Calculated properties

With PBEsol on r2SCAN+rVV10 geometries, we obtain for rutile TiO2 with 4 Ga for Ti and 2 O vacancies in 8 formula units (lowest arrangement found, stress-free, space group P1, the ideal rutile cell's axes a ≤ b) (remark: not checked against measurements; the rutile cell is probably only metastable) a mean Born effective charge of O along a of -2.40 e, a mean Born effective charge of O along b of -2.46 e and a mean Born effective charge of O along c of -2.75 e. Calculations on the reaction O-H* + Mo(NtBu)2(NMe2)2 → O-Mo(NtBu)2(NMe2)* + HNMe2 (Mo(NtBu)2(NMe2)2 = bis(tert-butylimido)bis(dimethylamido)molybdenum) at a full inhibitor layer of bis(dimethylamino)dimethylsilane (bound by SiMe2(NMe2)2 + H* → SiC4H12N* + C2H7N; 1.8 per nm²), less one molecule per cell, on amorphous Al2O3 with 7.2 OH per 100 Å² of surface (10 Pa gas pressure, 1.11 nm² cell) with transition-state theory on r2SCAN+rVV10 (remark: not checked against measurements; crowded by its periodic images; from a constrained structure, not a true saddle; one patch of a glass that a learned potential made; the slab has a lower form; the top may be a constrained point on the way into the layer; with estimated vibrations) yield a log10 of the net rate per site in s⁻¹, ignoring competing reactions (150 °C) of 1.9, a log10 of the net rate per site in s⁻¹, ignoring competing reactions (250 °C) of 0.8 and a log10 of the net rate per site in s⁻¹, ignoring competing reactions (350 °C) of 0.1. Calculations on the polar Pca2₁ phase of HfO2 with 3.12 cat.% Sr and compensating vacancies on 1.56% of O sites ((111)-oriented film at -3% biaxial strain, single Hf31SrO63 special quasirandom structure, lowest unconstrained polarization-switching path found for 32 formula units) with r2SCAN+rVV10 (remark: not checked against measurements; the path passes a structure below both polar states) yield a switching barrier of 22.3 meV per formula unit. With rev-vdW-DF2, we obtain for ScHCp2 adsorbed on Al/Sc-terminated Al3Sc(111) a Sc-H bond length within the adsorbate of 2.05 Å. Calculations on the gas-phase dissociation LaH(vinyl)2⁺ (rearranged) → LaH(vinyl)⁺ + C2H3 with ωB97M-V//ωB97X-D3(BJ) (remark: not checked against measurements) yield a dissociation energy at 0 K of 3.55 eV. Calculations on aqueous-phase [Ag(HSO4)(H2O)3] (roughly tetrahedral, singlet, ligand bound by 1 sulfuryl O, protonated at sulfuryl O; ligand, in any protonation state: sulfate) with B3LYP-D4/C-PCM with no outer waters yield a O-H bond length of the most positive H of 0.971 Å, a zero-point energy of 263.9 kJ/mol and a coordination number of Ag of 4. With RPBE ΔSCF on r2SCAN+rVV10 geometries, we obtain for a W atom (in Cl5W; bonded to 5 Cl, and to 3 Ir of the surface) of reacted WCl6 (split into Cl5W (on Ir) and Cl (on Ir)) on bare Ir(111) (coverage 0.98 per nm²) (remark: its lab check passed, but had no case like this; its calibration, in a metal, may not carry over; other products may be lower; less sure for a transition metal in a compound) a core-level W 4f7/2 binding energy (from the Fermi level, calibrated to one measured line) of 32.40 eV. Calculations on a surface Si atom (bonded to 3 Co and 2 Si, and to B of the adsorbate; level with the adsorbate-free surface's top heavy atom) beside reacted B2H6 (split into B2H5 (on Co and Si) and H (on Co)) on clean CoSi2(111) surface with Si–Co–Si trilayer termination (adsorption density 0.91 nm⁻²) with r2SCAN on r2SCAN+rVV10 geometries (remark: other products may be lower) yield a Bader charge of Si (ground state) of 0.93 e and a Bader charge of Si (with the core hole, counting its charge) of -0.36 e.